Calculated properties

wurtzite GaN (space group P63mc), Na substituting for Ga, 1 in 18 by DFT (r2SCAN) → net spin moment of the cell 2 μB, largest spin moment on one atom 0.304 μB
scheelite calcium tungsten oxide, Ca-site vanadium, 1 in 8 by r²SCAN+rVV10 → net spin moment of the cell 3 μB, largest spin moment on one atom 2.338 μB
chalcopyrite zinc tin diarsenide, Ta_Zn, 1 in 8 by AK13 (remark: doubtful: the moment doesn't fit the electron count, so bands are partly filled on this k-mesh) → net spin moment of the cell 1.665 μB, largest spin moment on one atom 1.110 μB
In7FeSe8 (space group P3m1, #156), close pair by r²SCAN+rVV10 → net spin moment of the cell 8 μB, largest spin moment on one atom 3.460 μB
akimotoite (magnesium metasilicate), In_Si, 1 in 8 by WC → net spin moment of the cell 1 μB, largest spin moment on one atom 0.101 μB
Ge7Si3 (space group I-4m2, #119), neutral V_Si (site 1 of 2), 50-atom cell by DFT (r2SCAN) (remark: doubtful) → net spin moment of the cell 0.250 μB, largest spin moment on one atom 0.021 μB
WO3 (space group P4/nmm), Li substituting for W, 1 in 8 by AM05 (remark: doubtful: the moment doesn't fit the electron count, so bands are partly filled on this k-mesh) → net spin moment of the cell 1.986 μB, largest spin moment on one atom 1.218 μB
Nb2MoVS8 (space group P-6m2, #187), Sb_S (site 1 of 4), 12.5% Sb by HSE12s → net spin moment of the cell 1.743 μB, largest spin moment on one atom 1.219 μB
MgMn4O8 (space group C2, #5), S_O (site 4 of 4), 1 in 16 by HLE17 → net spin moment of the cell 0.004 μB, largest spin moment on one atom 3.830 μB
rhombohedral LaAlO3 (space group R-3c), Mo substituting for Al, 1 in 8 by TM → net spin moment of the cell 3 μB, largest spin moment on one atom 2.184 μB
TeO2 (space group C2/c), V substituting for Te, 1 in 8 by r²SCAN+rVV10 → net spin moment of the cell 1 μB, largest spin moment on one atom 0.799 μB
CdI2-type hafnium disulphide, Re_Hf, 1 in 9 by DFT (LDA) → net spin moment of the cell 2.999 μB, largest spin moment on one atom 1.802 μB
Cs2NaMnH6 (space group P-3m1, #164), neutral Cs_i, 60-atom cell by DFT (r2SCAN) → net spin moment of the cell 11 μB, largest spin moment on one atom 1.633 μB
Ti3Si5C8 (space group Pm, #6), B_Si (site 4 of 5), 1 in 10 by r²SCAN+D3(BJ)-ATM (remark: doubtful: the cell isn't fully relaxed) → net spin moment of the cell 1 μB, largest spin moment on one atom 0.413 μB
Li2ScMnSe4 (space group P2/m, #10), As_Se (next to 3 Li, 2 Mn and 1 Sc), 1 in 16 by HISS → net spin moment of the cell 15 μB, largest spin moment on one atom 4.391 μB
Ba2HfZrO6 (space group Fm-3m, #225), neutral Hf_i, 40-atom cell by DFT (r2SCAN) (remark: doubtful: the moment doesn't fit the electron count, so bands are partly filled on this k-mesh) → net spin moment of the cell 2.667 μB, largest spin moment on one atom 1.171 μB
rhombohedral germanium monotelluride, Fe_Ge, 12.5% Fe by DFT (r2SCAN) (remark: doubtful: the run may have ended in a false, metastable or unconverged electronic or spin state) → net spin moment of the cell 3.904 μB
KInO2 (space group R-3m, #166), Zn_In, 1 in 7 by DFT-PBEsol → net spin moment of the cell 1 μB, largest spin moment on one atom 0.129 μB
Cd6Zn2Se5Te3 (space group P3m1, #156), Sb_Se (site 2 of 5), 1 in 15 by r²SCAN+D3(BJ) (remark: doubtful) → net spin moment of the cell 0.454 μB, largest spin moment on one atom 0.100 μB
aluminium oxide (space group Pbcn, #60), P_O (site 1 of 2), 1 in 24 by DFT (r2SCAN) → net spin moment of the cell 1 μB, largest spin moment on one atom 0.372 μB
CsHPtF6 (space group C2, #5), neutral V_F (site 3 of 3), 36-atom cell by DFT-PBEsol → net spin moment of the cell 1 μB, largest spin moment on one atom 0.501 μB
silicon dioxide (space group I-42d, #122), Sb_Si, 1 in 16 by DFT (LDA) → net spin moment of the cell 1 μB, largest spin moment on one atom 0.187 μB
LiH3NI (space group P21, #4), neutral V_H (site 2 of 3), 48-atom cell by r²SCAN+D3(BJ) → net spin moment of the cell 1 μB
CuMnBr6 (space group C2/m, #12), Fe_Cu, 1 in 4 by rVV10 → net spin moment of the cell 13.43 μB, largest spin moment on one atom 3.506 μB
K2NiF4-type C2S, Sb_Ca, 1 in 10 by DFT-PBEsol → net spin moment of the cell 1 μB, largest spin moment on one atom 0.168 μB
Cd6S5Se (space group P31m), neutral Cd vacancy (site 2 of 3), 36-atom cell by DFT-PBEsol (remark: doubtful) → net spin moment of the cell 0.498 μB, largest spin moment on one atom 0.129 μB
MgZrTiO5 (space group Cmc21, #36), Sb_Ti, 1 in 6 by Hartree-Fock → net spin moment of the cell 1 μB, largest spin moment on one atom 0.196 μB
MgCd2Cl6, neutral Cl vacancy (next to 1 Cd and 2 Mg) in a sheet, 27-atom cell by PBEsol+D3 (remark: doubtful) → net spin moment of the cell 0.000 μB, largest spin moment on one atom 0.000 μB
altaite (lead(II) telluride), Mo_Pb, 1 in 16 by DD-PBE0 (remark: doubtful: the k-mesh, or the interpolation on it, may be too coarse) → net spin moment of the cell 4 μB, largest spin moment on one atom 2.455 μB
ilmenite magnesium metatitanate, Te_Mg, 1 in 8 by AM05 → net spin moment of the cell 1.999 μB, largest spin moment on one atom 0.347 μB
BaSr2CrF8 (space group P-1), neutral Cu interstitial, 36-atom cell by HLE16 (remark: doubtful: the moment doesn't fit the electron count, so bands are partly filled on this k-mesh) → net spin moment of the cell 12.4 μB, largest spin moment on one atom 4.005 μB
Li9NS3 (space group Pm-3m, #221), Pb_Li (8-fold site), 1 in 36 by HISS (remark: doubtful) → net spin moment of the cell 0.500 μB, largest spin moment on one atom 0.041 μB